formula, space group, case, functional, remark, result
monoclinic ZrO2, P21/c, "Mg on Zr's site next to N on O's site, charge 0, spin 1/2, on the O site with 3 Zr at a mean 2.09 Å, about C1 symmetry", r²SCAN on HSE06 geometries, -, net spin on all the Mg atoms 0.01 electrons; net spin on all the N atoms 0.69 electrons; net spin on all the O atoms 0.30 electrons; net spin on all the Zr atoms 0.00 electrons
wurtzite ZnO, "P63mc, hexagonal", "tin-magnesium pair (Sn_Zn–Mg_Zn), charge state +1, total spin 1/2, point group approx. Cs", r²SCAN on HSE06 geometries, probably depends on the cell's size, net spin on all the Mg atoms 0.01 electrons; net spin on all the O atoms 0.60 electrons; net spin on all the Sn atoms 0.14 electrons; net spin on all the Zn atoms 0.25 electrons
B1 MgO, -, "nitrogen-nitrogen pair (N_O–N_O), charge +1, spin 1/2, about D2h symmetry", r²SCAN on HSE06 geometries, this charge is never the stable one, net spin on all the Mg atoms 0.10 electrons; net spin on all the N atoms 0.84 electrons; net spin on all the O atoms 0.05 electrons
quartz (SiO2), "P3221, trigonal", "magnesium-magnesium pair (Mg_Si–Mg_Si), charge state -1, total spin 1/2, approximate point group C1", r²SCAN on HSE06 geometries, -, net spin on all the Mg atoms 0.00 electrons; net spin on all the O atoms 1.00 electrons; net spin on all the Si atoms 0.01 electrons